{"formula": "La8RhGe5 (lanthanum rhodium germanide)", "sg": "I-4, tetragonal", "case": "neutral N_i defect, cell size N_atoms = 28", "xc": "HSE06", "DOS within ~0.4 eV of EF [states/eV per atom]": 0.287}